Computed values

Crystal; Space group; System; Theory; Remark; Result
a shorted capacitor of tetragonal (P4mm) BaTiO3 (001) between Rh-ended RhAl(001) electrodes; -; 17 cation planes thick, ending in BaO, CsCl-type RhAl strained to fit the film, abrupt single-domain model; PBEsol with a finer k-mesh on r²SCAN+rVV10 geometries; "the same calculation in r2SCAN+rVV10 missed its lab check; the electrode is strained by up to 5.7%; includes any change in the interface's bonding"; change in the electron barrier on polarization switching (pointing away from the electrode minus toward it) -0.11 eV
the reaction N2H4* → NH2NH* + H* on Ru(0001) precovered with 1.9 acac per nm²; -; 1.59 nm² cell, acac: acetylacetonate; RPBE//rev-vdW-DF2; the barrier may be far too high, as the path may not begin at the reactant's lowest pose; "activation barrier from the adsorbed reactant 1.66 eV; reverse activation barrier from the separately adsorbed products 1.33 eV"
monoclinic ZrO2; No. 14; O monovacancy adjacent to a Cl atom occupying an O lattice site, charge -2, spin 1/2, on the O site with 4 Zr at a mean 2.21 Å and the O site with 3 Zr at a mean 2.09 Å, about C1 symmetry, nucleus: Zr with 7 O at 2.05 to 2.40 Å, 5.65 Å from the atom with the most spin; r²SCAN on HSE06 geometries; -; net spin on the atom (in its Voronoi cell) -0.021 electrons
amorphous InGaZnO4 of low density (5.24 g/cm³); -; "O atom (bonded to 2 Ga and 1 Zn; 3.32 Å from the defect) at interstitial H (charge -1; as H on metal; nearest metals Zn at 1.8 Å, In at 1.9 Å, In at 2.8 Å, Ga at 2.8 Å and In at 3.1 Å)"; r²SCAN; "such values missed their lab check; a learned potential made the glass; usually not the lowest form at this charge"; "quadrupole coupling C_Q of ¹⁷O 5.11 MHz; field-gradient asymmetry η 0.88"
clean W(110); -; "reaction [C3H7O]* + Mo(CO)6 → [C3H7O]Mo(CO)5* + CO at a full inhibitor layer of isopropanol (bound by iPrOH → C3H7O* + ½ H2; 4.0 per nm²), less one molecule per cell,, 1.48 nm² surface unit cell, gas-phase pressure of 10 Pa"; transition-state theory on rev-vdW-DF2//r²SCAN+rVV10; "not checked against measurements; from a constrained structure, not a true saddle; other bonds change too; the top may be a constrained point on the way into the layer; with estimated vibrations"; log10 of the reverse rate constant in s⁻¹ (250 °C) -19.3
gas-phase reaction Ru(chd)(CO)2 + Si(NH2)(OSiH3)3 → RuH(NHSi(OSiH3)3)(chd)(CO)2; -; "second reactant: a molecular model of an amino group on oxide; surface modeled: silicon oxynitride; chd: 1,3-cyclohexadiene"; r²SCAN-D4//ωB97X-D3(BJ); not checked against measurements; activation enthalpy at 298 K (from separated reactants, singlet path) 58.5 kJ/mol
a-SiO2 (4.1 OH/nm²); -; "reaction [C8H11O2Si]* + Ru(tmm)(CO)3 → [C8H11O2Si]Ru(tmm)(CO)2* + CO (Ru(tmm)(CO)3 = tricarbonyl(trimethylenemethane)ruthenium) at a full inhibitor layer of trimethoxy(phenyl)silane (bound by SiPh(OMe)3 + H* → SiC8H11O2* + CH4O; 2.1 per nm²), less one molecule per cell,, 1.45 nm² surface unit cell, gas-phase pressure of 10 Pa"; transition-state theory on r²SCAN+rVV10; "not checked against measurements; an unconfirmed saddle; one patch of a glass that a learned potential made; the reference layer relaxed to a lower form; the slab has a lower form; with estimated vibrations"; "log10 of the prefactor of the reaction from the adsorbed state in s⁻¹ (250 °C) 11.9; log10 of the rate constant of the reaction from the adsorbed state in s⁻¹ (250 °C) -10.9"
CH3C(a) → CH3(a) + C(a) on the copper (111) surface; -; -; harmonic transition-state theory on RPBE//rev-vdW-DF2; -; "log10 of the forward rate constant in s⁻¹ (200 °C) -13.5; log10 of the forward rate constant in s⁻¹ (300 °C) -8.9; log10 of the forward rate constant in s⁻¹ (400 °C) -5.6; log10 of the backward rate constant in s⁻¹ (300 °C, per site at unit coverages) 9.3"
amorphous 4:1:1 indium-gallium-zinc oxide; -; O atom (bonded to 2 Ga and 1 Zn at 1.85 to 1.99 Å), no defects, quench #1; r²SCAN; "such values missed their lab check; a learned potential made the glass"; "quadrupole coupling C_Q of ¹⁷O 5.47 MHz; field-gradient asymmetry η 0.38"
MFM capacitor at 0 V (ferroelectric: tetragonal P4mm PbZr0.5Ti0.5O3 (001), both electrodes: Al (001)); -; 17 cation planes thick, ending in (Zr,Ti)O2, ordered alloy, fcc Al strained to fit the film, abrupt single-domain model, at the interface that the polarization points toward; r²SCAN+rVV10; not checked against measurements; "distance from the film's outermost cations to the electrode's first plane 2.44 Å; buckling of the electrode's first plane 0.00 Å; Bader charge of the nearer half of the electrode -1.06 e/nm²; mean Bader charge of the film's outermost O -1.29 e; greatest height of the film's O beyond its outermost cations -0.46 Å"
Gd-doped, O-deficient tetragonal Hf0.5Zr0.5O2 (P42/nmc) with Gd on 6.25% of cation sites and compensating vacancies on 1.56% of O sites; -; film constrained in plane to the (001) net of the polar phase, biaxially strained by +1%, own lowest-energy orientation, alloy modeled by one Hf15Zr15Gd2O63 SQS; r²SCAN+rVV10; "not checked against measurements; the tetragonal cell is distorted, and is tetragonal only on average"; "shortest edge of the pseudocubic cell 5.082 Å; middle edge of the pseudocubic cell 5.108 Å; longest edge of the pseudocubic cell 5.321 Å"
monoclinic Au2 Ni4 Si7; No. 12; r²SCAN geometry, b < c < a setting; HSE06 + Boltzmann transport with a constant relaxation time; "the same calculation in r2SCAN missed its lab check on Hall coefficients for a constant mean free path; so anisotropic that a polycrystal's value can lie far from the mean"; ordinary weak-field Hall coefficient at 295 K (negative if electron-like) (averaged over directions) 7.91 ×10⁻¹⁰ m³/C